1. Pt4 Rh3 Ru2(100) slab [#12], t$_{film}$ = 21.8 Å: r²SCAN density of states within about 0.2 eV of the Fermi energy 1.324 states/eV per atom
2. Br1 Cl3 Cs2 Sn1(100) slab [#107], t$_{film}$ = 13.7 Å: HSE CBM depth below vacuum 2.25 eV
3. Al1 Co5 Mo1 Ta1 [#38], neutral antisite Al on the Co sublattice (Al$_{Co}$) (site 3 of 3), 32-site supercell, all Δμ = 0 relative to the elemental phases: PET-OMat-S (machine-learned potential) energy of formation 0.10 eV
4. Co4 Ge2 Ru3 Si2 [#156], neutral antisite Ge on the Si sublattice (Ge$_{Si}$) (7-fold site), 33-atom simulation cell: r²SCAN density of states within about 0.4 eV of the Fermi energy 0.789 states/eV per atom, spin polarization near E$_{F}$ -27.73 %, net spin magnetic moment per cell 14.57 Bohr magnetons, largest atomic spin magnetic moment 1.979 Bohr magnetons
5. PdSeO3, sheet: HISS IP 6.79 eV
6. As3 Ga4 Sb1 [#121], Pb on the Ga site (Pb$_{Ga}$), substituted fraction x = 1/20: r2SCAN+SOC (remark: doubtful: it includes the strain energy of another functional's geometry) substitutional energy 1.82 eV
7. P1 Se2 Ti2 [#166], ultrathin sheet, layer number N = 1: rVV10 density of states within about 0.2 eV of the Fermi energy 0.425 states/eV per atom
8. D022 VPd3 [I4/mmm], In substituting for Pd (site 2 of 2), 1 in 24: HSE density of states within about 0.4 eV of the Fermi energy 0.374 states/eV per atom, spin polarization near E$_{F}$ 3.97 %, largest atomic spin magnetic moment 2.189 Bohr magnetons